Calculated properties

| Formula | Case | Theory | Remark | Result |
|---|---|---|---|---|
| gaseous IrO2F | name: fluorodioxoiridium | G0W0@ωB97X-D3(BJ)//ωB97X-D3(BJ) | not checked against measurements | binding energy of occupied level 1 (counted from the highest, with levels of like energy grouped) 10.9 eV; binding energy of occupied level 2 (counted from the highest, with levels of like energy grouped) 11.6 eV; binding energy of occupied level 3 (counted from the highest, with levels of like energy grouped) 13.6 eV; binding energy of occupied level 4 (counted from the highest, with levels of like energy grouped) 14.2 eV; binding energy of occupied level 5 (counted from the highest, with levels of like energy grouped) 14.9 eV; binding energy of occupied level 6 (counted from the highest, with levels of like energy grouped) 16.1 eV |
| PSG with a cation fraction P/(P + Si) of 1/9 (model Si₃₂P₄O₇₄) | reaction P=O + H2 → P(H)-OH of one molecule with one P=O bond, reaction at one representative 1.45 Å bond, the attacked phosphorus lying 1.45, 1.55, 1.58 and 1.58 Å from its four bonded O atoms, the double-bonded oxygen joined to 1 P | PBE0-D3(BJ) on r2SCAN+rVV10 geometries | barely checked against measurements; the glass is a bond-switching model; probably about 0.2 eV too low, to judge by coupled cluster on molecules | transition-state energy (relative to the free gas and the empty glass) 2.17 eV; activation barrier (from the molecule's lowest state beside the bond) 2.31 eV |
| a-InGaZnO (In:Ga:Zn = 2:1:3) | O atom (bonded to 2 In and 2 Zn; 3.49 Å from the defect) at an O vacancy (charge 0; the missing O was bonded to 2 In, 1 Ga and 1 Zn; nearest metals In at 2.3 Å, In at 2.4 Å, Zn at 2.5 Å, Ga at 3.0 Å and Zn at 3.2 Å) | LAK on r2SCAN geometries | such values missed their lab check; a learned potential made the glass | quadrupole coupling C_Q of ¹⁷O -2.49 MHz |
| MoO₂(ads) → MoO(ads) + O(ads) on tetragonal MoSi₂(112) (Si termination, Si precoverage 16.9 nm⁻²) | slab area 1.24 × 10⁻¹⁴ cm² per cell | optB88-vdW//rev-vdW-DF2 | the same calculation in rev-vdW-DF2 missed its lab check on clean surfaces' barriers; the layer has a lower arrangement that the search missed; the barrier may be far too high, as the path may not begin at the reactant's lowest pose; the saddle has no imaginary mode on a rigid slab; the surface itself rearranges; counts from the reactant's rearranged layer; the clean surface was searched harder than the layer | energy of the transition state less that on the clean surface, both relative to the gas -1.05 eV |